| compound | symmetry | system | functional | result | observed |
|---|---|---|---|---|---|
| B2 O6 Rb1 Ta1 | Pmn21 | - | r2SCAN meta-GGA | atomic volume 14 Å³/atom | - |
| Al9 Tb2 Zr1 | P4/mmm | - | r2SCAN meta-GGA | D_calc 4.91 g/cc; signed distance to the hull of all other phases (positive above) 27 meV per atom; density of states at the Fermi energy 0.23 per eV per atom | - |
| Hf2SiPTe2 | P-4m2 | - | r2SCAN+rVV10 | enthalpy of formation -0.9 eV/atom | - |
| O12 Tl6 W1 | R-3 | - | r2SCAN meta-GGA | D_calc 10.27 g/cc; signed distance to the hull of all other phases (positive above) -3 meV per atom; cohesive energy Ec 3.98 eV/atom | - |
| AgAlSnTe4 | I-4 | - | the study of doping limits (r2SCAN, against HSE06's band edges) | E_CBM − E_pin for n-type doping 0.28 eV; p-type doping limit relative to the valence band maximum 0.38 eV; larger of the doping-limit offsets EC − E_lim(n) and E_lim(p) − EV 0.38 eV | - |
| Cu4 Mo5 O17 | P-1 | - | r2SCAN+U | magnetic moment per atom 0.0 μB per atom | - |
| wurtzite AlN | P63mc | no spin | r2SCAN meta-GGA | calculated smallest valence-to-conduction band separation at the same k-point 4.88 eV | AlN (adamantine, P63mc): band gap 6.2 eV (300 K) |
| Ca4 Ga2 N1 | I41/amd | - | HSE06 hybrid DFT | calculated band-gap energy 0.0 eV | - |
| Cd2 Rh1 Tb1 | Cmcm | - | r2SCAN+rVV10 | D_calc 9.75 g/cc; signed distance to the hull of all other phases (positive above) 4 meV per atom; density of states at the Fermi energy 0.55 per eV per atom | - |
| Sc1 Sn1 Te3 | P21/m | - | r2SCAN+rVV10 | magnetic moment per atom 0.0 μB per atom | - |
| Bi2 O6 S1 | C2/c | (1 0 1) face | r2SCAN meta-GGA | specific surface energy 0.5 J/m² | - |
| Rh1 Sb1 Te1 | P213 | - | the study of doping limits (r2SCAN+rVV10, against HSE06's band edges) | E_CBM − E_pin for n-type doping -0.43 eV; p-type doping limit relative to the valence band maximum 0.16 eV | - |
| In3 S6 Y1 | P21/m | - | r2SCAN+rVV10 | calculated band-gap energy 1.6 eV | - |
| B2 Gd2 Ge1 O8 | Pbcn | - | HSE06 hybrid DFT | calculated band-gap energy 6.7 eV | - |
| Ca7Ag(O2)8 | P1 | - | r2SCAN0 | D_calc 3.60 g/cc; signed distance to the hull of all other phases (positive above) 83 meV per atom | - |
| monoclinic strontium zinc tungstate | - | - | HSE06 hybrid DFT | calculated band-gap energy 4.7 eV | - |